Computed values

Calculations on IrIn3Sn [C2/m] with r²SCAN yield a number of 5s electrons per tin atom in filled states of 1.4, a centroid of the occupied Sn 5s PDOS (EF = 0) of -7.18 eV, a number of 5p electrons per tin atom in filled states of 2.4 and a centroid of the occupied Sn 5p PDOS (EF = 0) of -3.27 eV.

With r²SCAN, we obtain for CaLaPtAu [Amm2, no. 38] a number of 5d electrons per gold atom in filled states of 9.7 and a centroid of the occupied Au 5d PDOS (EF = 0) of -5.01 eV.

Calculations on La3FeBr3 [P21/m, no. 11] with r2SCAN+rVV10 yield a number of 4p electrons per bromine atom in filled states of 5.3 and a normalized first moment of the occupied Br 4p projected density of states about the VBM of -5.00 eV.

With r2SCAN+rVV10, we obtain for Tl4AlF7 [C2/m, no. 12] a number of 2p electrons per fluorine atom in filled states of 5.6 and a normalized first moment of the occupied F 2p projected density of states about the VBM of -3.36 eV.

With r²SCAN, we obtain for Sr8Ir2In [C2/m] a number of 5d electrons per iridium atom in filled states of 8.9, a centroid of the occupied Ir 5d PDOS (EF = 0) of -1.76 eV, a number of 5s electrons per indium atom in filled states of 1.7, a centroid of the occupied In 5s PDOS (EF = 0) of -5.07 eV, a number of 5p electrons per indium atom in filled states of 3.4 and a centroid of the occupied In 5p PDOS (EF = 0) of -1.01 eV.

Calculations on Rb2KRhH6 [Fm-3m, no. 225] with r²SCAN yield a number of 1s electrons per hydrogen atom in filled states of 1.3 and a normalized first moment of the occupied H 1s projected density of states about the VBM of -1.83 eV.

With r2SCAN+rVV10, we obtain for Na(CH4ON2)Cl·H2O [C2] a number of 2p electrons per carbon atom in filled states of 1.6, a normalized first moment of the occupied C 2p projected density of states about the VBM of -5.69 eV, a number of 2p electrons per oxygen atom in filled states of 4.9, a normalized first moment of the occupied O 2p projected density of states about the VBM of -2.94 eV, a number of 2p electrons per nitrogen atom in filled states of 4.2 and a normalized first moment of the occupied N 2p projected density of states about the VBM of -4.64 eV.

Calculations on Y4AgZnAl2 [R-3m] with r²SCAN yield a number of 3p electrons per aluminum atom in filled states of 2.6 and a centroid of the occupied Al 3p PDOS (EF = 0) of -1.76 eV.

With r²SCAN, we obtain for CrAsS [Pca21, no. 29] a number of 3p electrons per sulfur atom in filled states of 4.6 and a normalized first moment of the occupied S 3p projected density of states about the VBM of -3.74 eV.

Calculations on PuSn3 [Pm-3m] with r²SCAN yield a number of 5p electrons per tin atom in filled states of 2.3 and a centroid of the occupied Sn 5p PDOS (EF = 0) of -3.01 eV.

Calculations on Y4GaAsSe2 [P2/m, no. 10] with r²SCAN yield a number of 4d electrons per yttrium atom in filled states of 2.0, a number of 4s electrons per gallium atom in filled states of 1.2, a centroid of the occupied Ga 4s PDOS (EF = 0) of -5.94 eV, a number of 4p electrons per gallium atom in filled states of 2.5, a centroid of the occupied Ga 4p PDOS (EF = 0) of -1.04 eV and a number of 4s electrons per arsenic atom in filled states of 1.5.

Calculations on IrPt4Zn5 [P4/mmm, no. 123] with r²SCAN yield a number of 5d electrons per iridium atom in filled states of 8.4, a centroid of the occupied Ir 5d PDOS (EF = 0) of -2.34 eV, a number of 5d electrons per platinum atom in filled states of 9.3, a centroid of the occupied Pt 5d PDOS (EF = 0) of -3.33 eV, a number of 3d electrons per zinc atom in filled states of 10 and a centroid of the occupied Zn 3d PDOS (EF = 0) of -7.28 eV.